Simulation summary

Formula	Symmetry	Method	ΔEf [eV per atom]
CsTlHfO3	Ama2	r2SCAN meta-GGA	-2.38
Na2Mn3I8	R-3m	r²SCAN+U+rVV10	-1.00
Li2ZnS2	P3m1	r²SCANh	-1.29
Sc2Ni6B	Fm-3m	DFT (PBE)	-0.51